Within DFT-LDA, rutile VO₂ is found to have a density of states within about 0.4 eV of the Fermi level of 0.617 states/eV per atom, a spin polarisation near the Fermi level of 48.89 % and a largest spin moment on one atom of 0.867 μB.
Within PBE+D3(BJ), the point defect I_Te (site 1 of 4) in WNbSe₂Te₂ (P3m1, trigonal) (substitution level 1/12) (remark: doubtful: the average over energy may be far from the value at the Fermi level itself, and can even change the other way) is found to have a density of states within about 0.4 eV of the Fermi level of 0.473 states/eV per atom.
The point defect V_Sn⁰ (next to 4 Ge) in SnGe (P-3m1, trigonal) (periodic cell with 32 atoms) was studied in r2SCAN meta-GGA, where its density of states within about 0.4 eV of the Fermi level equals 0.159 states/eV per atom.
The point defect Bi_Sn in SnZrSe₃Te (P3m1, trigonal) (substitution level 1/4) was studied in PBE+D3(BJ), where its density of states within about 0.4 eV of the Fermi level equals 0.256 states/eV per atom.
The point defect V_Ag⁰ in InAgSe₂ (P4/nmm, tetragonal) (periodic cell with 32 atoms) was studied in GGA-PBE, where its density of states within about 0.4 eV of the Fermi level equals 0.326 states/eV per atom.
The point defect V_Si⁰ (next to 9 Si, 2 Ti and 3 Zr) in TiZrSi₄ (F222, orthorhombic) (periodic cell with 36 atoms) was studied in r2SCAN meta-GGA, where its density of states within about 0.4 eV of the Fermi level equals 0.385 states/eV per atom.
Within GGA-PBEsol, the point defect V_O⁰ (next to 1 Ir, 1 Ti and 1 W) in Ir₂TiWO₈ (Immm, orthorhombic) (periodic cell with 24 atoms) is found to have a density of states within about 0.4 eV of the Fermi level of 0.232 states/eV per atom.
Within GGA-PBE, alpha-Ti₂O₃ (remark: doubtful) is found to have a density of states within about 0.4 eV of the Fermi level of 0.506 states/eV per atom.
Within GGA-PBEsol, the point defect Ga_Co in NiCoFe₂ (P4/mmm, tetragonal) (doped with 12.5% gallium) is found to have a density of states within about 0.4 eV of the Fermi level of 1.047 states/eV per atom, a spin polarisation near the Fermi level of -22.36 %, a net spin moment of the cell of 53.42 μB and a largest spin moment on one atom of 2.427 μB.
Within GGA-PBE, Ni3InBi (P-6m2) is found to have a density of states within about 0.4 eV of the Fermi level of 0.696 states/eV per atom.
A neutral N vacancy (next to 3 Al and 1 In) in InAl2N2P (P3m1) (24-atom cell) was studied in r2SCAN meta-GGA, where its density of states within about 0.4 eV of the Fermi level equals 0.144 states/eV per atom.
Within optB86b-vdW, the point defect V_Ir⁰ in IrLaSi₃ (I4mm, tetragonal) (periodic cell with 45 atoms) is found to have a density of states within about 0.4 eV of the Fermi level of 0.335 states/eV per atom.
WVO₅ (Pmma, orthorhombic) was studied in GGA-PBEsol, where its density of states within about 0.4 eV of the Fermi level equals 0.325 states/eV per atom.
Within PW91, Au substituting for Ni (site 2 of 5) in Fe3CoNi8 (Pmmm) (12.5% Au) is found to have a density of states within about 0.4 eV of the Fermi level of 0.913 states/eV per atom, a spin polarisation near the Fermi level of -60.44 %, a net spin moment of the cell of 14.75 μB and a largest spin moment on one atom of 2.932 μB.
fluorite-type NbH₂ (Fm-3m, cubic) was studied in BLYP, where its density of states within about 0.4 eV of the Fermi level equals 0.372 states/eV per atom.
The point defect Cd_Ag in Ag (substitution level 1/27) was studied in GGA-PBE (remark: doubtful), where its density of states within about 0.4 eV of the Fermi level equals 0.260 states/eV per atom.
Within r2SCAN meta-GGA, the point defect S_C (next to 1 Hf, 2 Nb and 3 Ta) in NbTa₂Hf₂C₅ (C2/m, monoclinic) (substitution level 1/15) is found to have a density of states within about 0.4 eV of the Fermi level of 0.263 states/eV per atom.
Within DFT-LDA, the point defect P_S (site 2 of 3) in WNbS₃Se (Pmm2, orthorhombic) (doped with 16.7% phosphorus) is found to have a density of states within about 0.4 eV of the Fermi level of 0.503 states/eV per atom.
The point defect P_C (site 3 of 4) in SnGe₇C₄ (P3m1, trigonal) (doped with 25% phosphorus) was studied in DFT-LDA, where its density of states within about 0.4 eV of the Fermi level equals 0.279 states/eV per atom.
NiVSi (F-43m, cubic) was studied in DFT-LDA (remark: doubtful), where its density of states within about 0.4 eV of the Fermi level equals 0.999 states/eV per atom and its spin polarisation near the Fermi level equals 65.56 %.
Within GGA-PBEsol, Y₃Se₂S (Immm, orthorhombic) is found to have a density of states within about 0.4 eV of the Fermi level of 0.442 states/eV per atom, a Drude plasma energy (mean over directions) of 5.294 eV, a resistivity times mean free path, ρλ (mean over directions) of 13.59 10⁻¹⁶ Ω m² and an energy of mixing from YS and YSe in the Fm-3m structure of 2.801 meV/atom.
MoSi2 (Fmmm) (under +0.75% of biaxial strain in the (110) plane) was studied in DFT-LDA, where its density of states within about 0.4 eV of the Fermi level equals 0.139 states/eV per atom.
Within GGA-PBEsol, Al₂Au₂Th (P4/nmm, tetragonal) is found to have a density of states within about 0.4 eV of the Fermi level of 0.439 states/eV per atom.
Within r2SCAN meta-GGA, TiSi₂TaC₄ (P3m1, trigonal) is found to have a density of states within about 0.4 eV of the Fermi level of 0.216 states/eV per atom.